Simulation summary

formula  system  functional  outward surface dipole change per cell from before to after the step, with any gas-phase product removed [e Å]
(100) germanium with a 2×1 dimer reconstruction and every dimer atom singly Br-terminated  etch step (*Ge)2(*GeBr)GeBr + Br2(g) → (*Ge)(*GeBr)GeBr2 + *GeBr (Br2 breaking the Ge-Ge back bond), computational cell spanning 1.28 nm² in the surface plane  r2SCAN+rVV10  -0.01
low quartz SiO2(10-10) with 7.6 vicinal silanols per square nanometre  etch step (*O)Si(OH)3 + H2O(g) → *OH + Si(OH)4(g) (H2O breaking the last Si-O back bond; once the site has reacted with 2 H2O), computational cell spanning 1.31 nm² in the surface plane  r2SCAN+rVV10  -0.29